Computed values

GGA-PBE gives WMoO<sub>6</sub> in #6 (remark: doubtful) a harmonic mean of the directional hole effective masses of 1.757 m0.

GGA-PBEsol gives Cd4Se2STe in Pm (remark: doubtful) a harmonic mean of the directional hole effective masses of 0.145 m0.

DFT-LDA gives As2S3 in P-1 a harmonic mean of the directional hole effective masses of 1.171 m0.

GGA-PBEsol gives YNbO4 in P2/c a harmonic mean of the directional hole effective masses of 1.716 m0, a G<sub>H</sub> of 70.19 GPa, a Hill-averaged Young's modulus of 183.9 GPa, a ν<sub>VRH</sub> of 0.310 and a longitudinal wave speed c<sub>L</sub> in a polycrystal of 6.707 km s⁻¹.

DFT-LDA gives Ag10SbPS8 in Cm a harmonic mean of the directional hole effective masses of 0.850 m0.

GGA-PBE gives Cd<sub>3</sub>HgS<sub>2</sub>Se<sub>2</sub> in #8 a harmonic mean of the directional hole effective masses of 0.165 m0, a G<sub>H</sub> of 15.31 GPa, a Hill-averaged Young's modulus of 41.52 GPa, a ν<sub>VRH</sub> of 0.356 and a longitudinal wave speed c<sub>L</sub> in a polycrystal of 3.497 km s⁻¹.

mBJ gives SnSi<sub>3</sub>O<sub>8</sub> in #12 a harmonic mean of the directional hole effective masses of 1.583 m0.

GGA-PBEsol gives B3As2N in Cmc21 a harmonic mean of the directional hole effective masses of 0.413 m0, a G<sub>H</sub> of 169.8 GPa, a Hill-averaged Young's modulus of 391.0 GPa, a maximum zone-centre vibrational frequency of the computational cell of 921.9 cm^-1, an energy of mixing ΔE<sub>mix</sub> (reference states: BAs and BN, both in space group P63mc) of 321.1 meV/atom and a ν<sub>VRH</sub> of 0.151.

DFT-LDA predicts that ScGa<sub>2</sub>Al<sub>3</sub>N<sub>6</sub> in #8 has a harmonic mean of the directional hole effective masses of 2.867 m0 and an energy of mixing ΔE<sub>mix</sub> (reference states: GaAlN<sub>2</sub> and ScAlN<sub>2</sub>, both in space group R3m) of 15.27 meV/atom.

GGA-PBEsol predicts that GeHf<sub>2</sub>O<sub>6</sub> in #21 (remark: doubtful) has a harmonic mean of the directional hole effective masses of 2.829 m0.

GGA-PBEsol predicts that AlTaO<sub>4</sub> (aluminum orthotantalate) in #109 has a harmonic mean of the directional hole effective masses of 1.814 m0 and a maximum zone-centre vibrational frequency of the computational cell of 874.3 cm^-1.

PBEsol+D3(BJ) predicts that As<sub>4</sub>S<sub>3</sub>Se<sub>3</sub> in #8 has a harmonic mean of the directional hole effective masses of 0.345 m0.